First-principles data

Within r²SCAN ΔSCF on r²SCAN+rVV10 geometries, a surface Hf atom (bonded to 6 O, and to Cl of the adsorbate; 1.1 Å below the adsorbate-free surface's top heavy atom) beside intact adsorbed BCl3 on clean m-HfO2(001) (areal coverage of 0.95 per square nanometer) (remark: its lab check passed, but had no case like this; the surface is metastable, as it has a lower form; at best metastable, as a reacted form is lower; a bond of the surface opens; less sure for a transition metal in a compound) is found to have a binding energy offset of the hafnium 4f7/2 photoemission peak from the substrate's own peak of -0.26 eV, an initial-state term of ΔEB(Hf 4f7/2) relative to the substrate line of -0.41 eV and a final-state relaxation term in BE(Hf 4f7/2) − BE(substrate Hf 4f7/2) of 0.15 eV.